According to DSH, F1 Ga1 Li2 O2 [#164] (cell parameters taken from Li2AlO2F) has a calculated band gap of 9.09 eV. At the r2SCAN meta-GGA level, Be2SSe [P-4m2] (at 1.5 GPa) shows a calculated band gap of 2.94 eV. According to HSEsol, Ir1 Ta1 V2 [#131] has a calculated band gap of 0.00 eV. At the HSE06 hybrid DFT level, F1 H2 K2 Na1 [#8] ((001)-plane biaxial strain: +2.4%) shows a calculated band gap of 4.25 eV. At the MS0 level, Hf2V3Cu [R-3m] shows a calculated band gap of 0.00 eV. According to HSE06 hybrid DFT, Pb2Fe2OS2F2 [I4/mmm] (at 2 GPa) (remark: doubtful) has a calculated band gap of 1.48 eV. At the HSE06 hybrid DFT level, NaCu3O2 [P-3m1] shows a calculated band gap of 2.39 eV. According to LAK, aluminium arsenide (+3% strain along the [110] axis, no transverse cell relaxation) has a calculated band gap of 2.03 eV. Measurements on unstrained AlAs (F-43m) find a band gap of 2.16 eV (298 K). According to DFT-LDA, open-framework elemental silicon (Si24) has a calculated band gap of 0.38 eV. Experimentally, it has a band gap of 1.35 eV (Si24, quasi-direct). According to HSE06 hybrid DFT, Mg3ZnO4 [P-6m2] has a calculated band gap of 4.02 eV. According to PBE0, InAl3BAs5 [R3m] has a calculated band gap of 0.89 eV. At the HSE03+SOC level, Sn2 Te6 Ti1 [#12] shows a calculated band gap of 0.00 eV. According to HSE06 hybrid DFT, Cd2 Hg1 S1 Se2 [#8] has a calculated band gap of 0.79 eV. According to DD-RSH-CAM, Se5 Sn1 Zn4 [#44] ((001)-plane biaxial strain: +1%) has a calculated band gap of 1.57 eV. According to HSE06 hybrid DFT, Pd2 Tl3 [#164] ((10-10)-plane biaxial strain: -0.8%) has a calculated band gap of 0.00 eV. At the SCAN0 level, diyttrium triselenide [#12] ((001)-plane biaxial strain: +1.5%) shows a calculated band gap of 3.04 eV. At the HSE06 hybrid DFT level, ZrNbRuN3 [P6322] shows a calculated band gap of 0.00 eV. According to r2SCAN+D3(BJ), NiAs-type magnesium selenide ((0001)-plane biaxial strain: +1.5%) has a calculated band gap of 3.14 eV. Measurements on unstrained MgSe (zincblende, F-43m) find a band gap of 4.0 eV. At the DFT-LDA level, Si3 Sn1 [#160] ((0001)-plane biaxial strain: -0.8%) shows a calculated band gap of 0.00 eV. At the QSGW level, Nb1 Rh1 Sn1 [#216] shows a calculated band gap of 1.26 eV. According to PBEsol+DMFT, L12 TiIr3 ((001)-plane biaxial strain: -1%) has a calculated band gap of 0.00 eV. At the HSE06 hybrid DFT level, Al1 C2 Nb3 [#194] shows a calculated band gap of 0.00 eV. According to r2SCAN meta-GGA, MoN2 [P-6m2] has a calculated band gap of 1.04 eV. At the HISS level, SrSi2-type barium silicide shows a calculated band gap of 0.50 eV. Experimentally, BaSi2 (phase not stated) has a band gap of 1.3 eV (approximate value).